{"compound": "orthorhombic Zr12Co4C11N", "space_group": "No. 47", "method": "PBEsol", "magnetic moment [μB/atom]": 0.00}
{"compound": "monoclinic Hf4Mn2In5 intermetallic", "space_group": "No. 10", "method": "r2SCAN", "maximum local magnetic moment [μ_B]": 2.83, "spontaneous magnetization [T]": 0.23, "magnitude of the spin polarisation P at the Fermi energy [%]": 16, "energetic preference for ferromagnetism over the lowest-lying alternative ordering [meV per magnetic atom]": 5}